{"compound": "α-cristobalite SiO2(101) with 4.9 single silanols per nm²", "system": "N atom (in C16H41N4Nb; bonded to H, 2 C and Nb; donating an H bond to O; N-C 1.49 Å, N-Nb 2.38 Å) of reacted Nb(NtBu)(NEt2)3 (turned into C16H41N4Nb (with H2 from the slab, on O)), coverage 0.61 per nm²", "method": "PBEsol ΔSCF on r²SCAN+rVV10 geometries", "remark": "not checked against measurements; other products may be lower", "core-level N 1s binding-energy shift (relative to N bonded to 2 C and Nb in gaseous Nb(NtBu)(NEt2)3) [eV]": 2.54}
{"compound": "(-111)-oriented monoclinic HfO2 after surface hydroxylation (2.3 × 10¹⁴ terminal and 2.3 × 10¹⁴ bridging OH groups/cm²)", "system": "N atom (bonded to 2 C and Si, and to Hf of the surface) of intact adsorbed SiMe3(NMe2), coverage 0.76 per nm²", "method": "HSE06 ΔSCF on r²SCAN+rVV10 geometries", "remark": "not checked against measurements", "N 1s core-level shift relative to N bonded to 2 C and one Si in gas-phase SiMe3(NMe2) [eV]": 0.44}
{"compound": "adsorbate-free Rh (111) facet", "system": "N atom (in C2H6NSi; bonded to 2 C and Si) of reacted SiH3(NMe2) (split into C2H6NSi (on Rh) and 3 × H (on Rh)), coverage 1.01 per nm²", "method": "PBEsol ΔSCF on r²SCAN+rVV10 geometries", "remark": "not checked against measurements; other products may be lower", "core-level N 1s binding-energy shift (relative to N bonded to 2 C and Si in gaseous SiH3(NMe2), after adding the adsorbate-free surface's work function) [eV]": -0.77}
{"compound": "adsorbate-free Ir (111) facet", "system": "N atom (bonded to 2 C and Hf; one of 2 alike) of intact adsorbed Hf(NMe2)4, coverage 0.98 per nm²", "method": "PBEsol ΔSCF on r²SCAN+rVV10 geometries", "remark": "not checked against measurements", "work-function-corrected N 1s BE shift (adsorbate-free surface Φ added) relative to N bonded to 2 C and Hf in gas-phase TDMAHf [eV]": 0.10}
{"compound": "hexagonal GaN", "system": "complex formed by a substitutional Al impurity at the Ga site and a substitutional F impurity at the N site (Al(Ga)–F(N)), charge +2, atom: N with 1 Al at 1.85 Å and 3 Ga at 1.96 to 1.98 Å, 1.8 Å from the defect", "method": "PBEsol ΔSCF on r²SCAN geometries", "remark": "such values missed their lab check", "EB(N 1s) − EB(N 1s, perfect crystal) [eV]": 0.69}
{"compound": "bare (001) surface of C54-TiSi2", "system": "N atom (bonded to 2 C and Si) of intact adsorbed SiMe2(NMe2)2, coverage 0.64 per nm²", "method": "r²SCAN ΔSCF on r²SCAN+rVV10 geometries", "remark": "not checked against measurements; the thin slab distorts; the surface is metastable, as it has a lower form; the hole is probably overscreened in this small cell", "N 1s XPS chemical shift vs. N bonded to 2 C and Si in BDMADMS vapor with the adsorbate-free surface's work function added [eV]": -0.33, "final-state (screening) part of the N 1s shift (relative to N bonded to 2 C and Si in gaseous SiMe2(NMe2)2, after adding the adsorbate-free surface's work function) [eV]": -1.81}
{"compound": "bare NiSi(010), in the setting Pnma, whose b is the shortest axis", "system": "N atom (in NH2; bonded to 2 H, and to Si of the surface; donating an H bond to N; one of 2 alike) of reacted N2H4 (split into 2 × NH2 (on Si)), coverage 0.89 per nm²", "method": "PBEsol ΔSCF on r²SCAN+rVV10 geometries", "remark": "not checked against measurements; the thin slab distorts; the surface is metastable, as it has a lower form; other products may be lower", "ΔBE(N 1s) vs. N bonded to 2 H and N in N2H4(g) after adding Φ of the adsorbate-free surface [eV]": -3.51}
{"compound": "wurtzite ZnO", "space_group": "P63mc", "system": "Ga on Zn's site next to N on O's site, charge 0, atom: N with 1 Ga at 1.84 Å and 3 Zn at 1.94 to 1.95 Å, part of the defect", "method": "r²SCAN ΔSCF", "remark": "such values missed their lab check", "N 1s XPS chemical shift vs. N on the O site (q = -1) [eV]": 1.04, "initial-state term of ΔEB(N 1s) (reference: N on the O site, defect charge -1) [eV]": 0.89, "final-state component of the N 1s CLS (vs. N_O with q = -1) [eV]": 0.15}
{"compound": "bare Ru(0001)", "system": "N atom (bonded to N and C, and to 2 Ru of the surface) of intact adsorbed benzotriazole, coverage 0.99 per nm²", "method": "RPBE ΔSCF on r²SCAN+rVV10 geometries", "remark": "not checked against measurements", "core-level N 1s binding-energy shift (relative to N bonded to N and C in gaseous benzotriazole, after adding the adsorbate-free surface's work function) [eV]": -1.30}
{"compound": "amorphous InGaZnO4 surface with OH at an areal density of 6.9 nm⁻²", "system": "N atom (in C11H24N3Zr; bonded to 2 C and Zr) of reacted ZrCp(NMe2)3 (turned into C11H24N3Zr (with H from the slab, on Ga and O)), coverage 0.86 per nm²", "method": "HSE06 ΔSCF on r²SCAN+rVV10 geometries", "remark": "not checked against measurements; one small patch, and a learned potential made the glass; the surface is metastable, as it has a lower form; other products may be lower", "N 1s binding energy shift with respect to N bound to 2 C and one Zr in gas-phase CpZr(NMe2)3 [eV]": 0.55}
{"compound": "TiN(100) (clean surface)", "system": "N atom (bonded to N and O, and to Ti of the surface) of intact adsorbed N2O, coverage 0.86 per nm²", "method": "PBEsol ΔSCF on r²SCAN+rVV10 geometries", "remark": "not checked against measurements; at best metastable, as a reacted form is lower", "core-level N 1s binding-energy shift (relative to N bonded to N and O in gaseous N2O, after adding the adsorbate-free surface's work function) [eV]": -8.27}
{"compound": "adsorbate-free W (110) facet", "system": "N atom (in C8H22MoN4; bonded to 2 C and Mo, and to W of the surface; N-C 1.44 to 1.46 Å, N-Mo 2.29 Å, N-surface W 2.14 Å; one of 2 alike) of reacted Mo(NMe2)4 (split into C8H22MoN4 (on W) and 2 × H (on W)), coverage 0.88 per nm²", "method": "RPBE ΔSCF on r²SCAN+rVV10 geometries", "remark": "not checked against measurements; other products may be lower", "core-level N 1s binding-energy shift (relative to N bonded to 2 C and Mo in gaseous Mo(NMe2)4, after adding the adsorbate-free surface's work function) [eV]": -0.33}